Calculated properties

When the reaction Ru(EtCp)(dmpd)* → Ru(cyclo[C(CH2CH3)CCHCHCH])(dmpd)* + H* on Ru(10-15) (dmpd: 2,4-dimethylpentadienyl) is calculated with harmonic transition-state theory on rev-vdW-DF2 (remark: this method missed its lab check on barriers; the barrier may be far too high, as the path may not begin at the reactant's lowest pose; no saddle, as the path falls straight to the products), the log10 of the forward rate constant in s⁻¹ (200 °C) is 9.9, the log10 of the forward rate constant in s⁻¹ (300 °C) is 10.4 and the log10 of the forward rate constant in s⁻¹ (400 °C) is 10.7. We ran harmonic transition-state theory on optB88-vdW//rev-vdW-DF2 on the reaction Ir(cod)(Cp)* + O* → Ir(cyclo[CCHCHCHCH])(cod)* + OH* on Ir(111) precovered with 7.4 O per nm² (1.61 nm² cell, cod: 1,5-cyclooctadiene) (remark: the same calculation in rev-vdW-DF2 missed its lab check on clean surfaces' barriers; a lower path, on which other bonds change too, may exist; may be too fast, as any rise to the separated fragments isn't counted) and found that its log10 of the forward rate constant in s⁻¹ (200 °C, per site at unit coverages) is 6.1, its log10 of the forward rate constant in s⁻¹ (300 °C, per site at unit coverages) is 7.3 and its log10 of the forward rate constant in s⁻¹ (400 °C, per site at unit coverages) is 8.2. We ran harmonic transition-state theory on RPBE//rev-vdW-DF2 on CH3OH* dissociation to CH3O* + H* on F/Mo(321) with 10.8 F atoms/nm² (A = 1.11 nm²) (remark: the reactant is unbound in this method, so this means little) and found that its log10 of the forward rate constant in s⁻¹ (200 °C) is 7.1, its log10 of the forward rate constant in s⁻¹ (300 °C) is 8.3 and its log10 of the forward rate constant in s⁻¹ (400 °C) is 9.1. When Al(CH3)2Cl2* → Al(CH3)Cl2* + CH3* on Al-terminated NiAl(100) is calculated with harmonic transition-state theory on RPBE//rev-vdW-DF2 (remark: the barrier may be too low, as DFT didn't follow the whole path), the log10 of the forward rate constant in s⁻¹ (200 °C) is 4.6, the log10 of the forward rate constant in s⁻¹ (300 °C) is 5.6, the log10 of the forward rate constant in s⁻¹ (400 °C) is 6.3 and the log10 of the backward rate constant in s⁻¹ (300 °C, per site at unit coverages) is -2.1. We ran harmonic transition-state theory on optB88-vdW//rev-vdW-DF2 on CCHCHCC* → CHCHCC* + C* on Al/Ru-terminated RuAl(110) (remark: the same calculation in rev-vdW-DF2 missed its lab check on barriers) and found that its log10 of the forward rate constant in s⁻¹ (200 °C) is -1.6, its log10 of the forward rate constant in s⁻¹ (300 °C) is 1.0, its log10 of the forward rate constant in s⁻¹ (400 °C) is 2.9 and its log10 of the backward rate constant in s⁻¹ (300 °C, per site at unit coverages) is 2.5. We ran harmonic transition-state theory on optB88-vdW//rev-vdW-DF2 on the CH3F* → CH3* + F* step on the (001) face of Al/Cu-terminated η2-CuAl, indexed with b < c < a (remark: the same calculation in rev-vdW-DF2 missed its lab check on barriers) and found that its log10 of the forward rate constant in s⁻¹ (200 °C) is 10.4, its log10 of the forward rate constant in s⁻¹ (300 °C) is 10.9, its log10 of the forward rate constant in s⁻¹ (400 °C) is 11.2, its log10 of the backward rate constant in s⁻¹ (300 °C, per site at unit coverages) is -14.2 and its log10 of the reaction probability per collision from the gas (300 °C) is -0.8. When the surface step Rh(acac)3* → Rh(CH3C(O)CHC(CH2)O)(acac)2* + H* on a slab of Rh(211) carrying 5.6 preadsorbed O atoms per nm² (1.78 nm² cell, acac: acetylacetonate) is calculated with harmonic transition-state theory on optB88-vdW//rev-vdW-DF2 (remark: the same calculation in rev-vdW-DF2 missed its lab check on clean surfaces' barriers; may be too fast, as any rise to the separated fragments isn't counted), the log10 of the forward rate constant in s⁻¹ (200 °C) is 6.7, the log10 of the forward rate constant in s⁻¹ (300 °C) is 7.7 and the log10 of the forward rate constant in s⁻¹ (400 °C) is 8.3. We ran harmonic transition-state theory on optB88-vdW//rev-vdW-DF2 on the reaction Al(N(CH3)2)2I* → Al(N(CH3)2)I* + N(CH3)2* on Al/Cu-terminated θ-CuAl2(101) (remark: the same calculation in rev-vdW-DF2 missed its lab check on barriers) and found that its log10 of the forward rate constant in s⁻¹ (200 °C) is 7.3, its log10 of the forward rate constant in s⁻¹ (300 °C) is 8.5, its log10 of the forward rate constant in s⁻¹ (400 °C) is 9.3, its log10 of the backward rate constant in s⁻¹ (300 °C, per site at unit coverages) is 9.1 and its log10 of the reaction probability per collision from the gas (300 °C) is 0.0. We ran harmonic transition-state theory on rev-vdW-DF2 on the elementary step *SiClN(CH3)2 → *SiN(CH3)2 + *Cl over Sc/Si-terminated ScSi(010) (lattice parameters ordered c < a < b) (remark: this method missed its lab check on barriers; the saddle is mainly another motion than the bond's breaking) and found that its log10 of the forward rate constant in s⁻¹ (200 °C) is 12.0, its log10 of the forward rate constant in s⁻¹ (300 °C) is 12.0, its log10 of the forward rate constant in s⁻¹ (400 °C) is 12.0 and its log10 of the backward rate constant in s⁻¹ (300 °C, per site at unit coverages) is -1.6. When the dissociation SiH3N(CH3)2* → SiH2N(CH3)2* + H* on the mixed Ni/Si-terminated NiSi(111) surface precovered with 1.9 dmap per nm² (1.54 nm² cell, dmap: 1-dimethylamino-2-propoxide) is calculated with harmonic transition-state theory on optB88-vdW//rev-vdW-DF2 (remark: the same calculation in rev-vdW-DF2 missed its lab check on clean surfaces' barriers; an adsorbed state may be short-lived; the layer has a lower arrangement that the search missed; may be too fast, as any rise to the separated fragments isn't counted), the log10 of the forward rate constant in s⁻¹ (200 °C) is 11.0, the log10 of the forward rate constant in s⁻¹ (300 °C) is 11.3 and the log10 of the forward rate constant in s⁻¹ (400 °C) is 11.6. We ran harmonic transition-state theory on rev-vdW-DF2 on the reaction ZrF4* + Al* → ZrF3* + AlF* on Al-terminated D023-ZrAl3(110) (remark: this method missed its lab check on barriers; the saddle is only one stage's, and another may be higher; DFT didn't follow the whole path) and found that its log10 of the forward rate constant in s⁻¹ (200 °C, per site at unit coverages) is -0.6, its log10 of the forward rate constant in s⁻¹ (300 °C, per site at unit coverages) is 1.7, its log10 of the forward rate constant in s⁻¹ (400 °C, per site at unit coverages) is 3.4 and its log10 of the backward rate constant in s⁻¹ (300 °C, per site at unit coverages) is 9.3. We ran harmonic transition-state theory on rev-vdW-DF2 on CH3* + SiBr2* formation from SiBr2CH3* on the (210) plane of HfSi with a terminating Si layer (unit cell edges b < c < a) (remark: this method missed its lab check on barriers) and found that its log10 of the forward rate constant in s⁻¹ (200 °C) is -1.6, its log10 of the forward rate constant in s⁻¹ (300 °C) is 1.0, its log10 of the forward rate constant in s⁻¹ (400 °C) is 2.7 and its log10 of the backward rate constant in s⁻¹ (300 °C, per site at unit coverages) is 7.7.